{"compound": "C-type Y₂O₃", "system": "Hf_Y–N_O complex, ground-state configuration in each charge state", "method": "r²SCAN", "remark": "its two charges lie on unlike sites or axes; not checked against measurements", "trap level E_t − E_v (+1/0) [eV]": 1.34, "d(E_T − E_V)/dp, +1/0 level [meV/GPa]": -3, "d(E_C − E_T)/dp, +1/0 level [meV/GPa]": 31}
{"compound": "MgZn7Se8", "space_group": "F-43m", "system": "Ru on Mg's site, an ordered alloy", "method": "G0W0 from r²SCAN + r²SCAN relaxation energies", "remark": "less sure for a partly filled d or f shell; the host's gap may be too narrow; not converged with the cell's size; not checked against measurements", "trap level E_t − E_v (+2/+1) [eV]": 0.88}
{"compound": "interstitial Ca atom in hydrogenated amorphous silicon containing 10 at.% hydrogen", "system": "ground-state site in each structural model, averaged over models", "method": "r²SCAN+rVV10 on r²SCAN geometries", "remark": "not checked against measurements; a learned potential made the glass", "trap level E_t − E_v (+2/0) [eV]": 0.47}
{"compound": "tetragonal ordered Ga₀.₅Al₀.₅Sb", "space_group": "P-4m2, No. 115", "system": "point defect Pb_Ga, chemically ordered alloy", "method": "DD-RSH-CAM", "remark": "not converged with the cell's size; spin-orbit coupling matters here, and is left out; a charge may not be stable; this method missed its lab check", "trap level E_t − E_v (+1/0) [eV]": 0.92, "trap depth E_c − E_t (+1/0) [eV]": 0.24, "trap level E_t − E_v (0/-1) [eV]": 1.11, "trap depth E_c − E_t (0/-1) [eV]": 0.05}